DFT results

HT-clinoenstatite magnesium metasilicate by DFT (r2SCAN) -> shear modulus 68 GPa, Young's modulus 172 GPa; vs measured: MgSiO3 (perovskite, Pnma): shear modulus 185 GPa (298 K); MgSiO3 (phase not stated): Young's modulus 90 GPa (ceramic)
monoclinic AlCuMn2 (space group C2/m, no. 12) by DFT (r2SCAN) -> shear modulus 59 GPa, Young's modulus 150 GPa
triclinic BaO16V6 (space group P-1, no. 2) by r²SCAN+U -> shear modulus 21 GPa, Young's modulus 54 GPa
Cs2NiFeO4 (space group R-3) by r²SCAN+U -> shear modulus 26 GPa, Young's modulus 69 GPa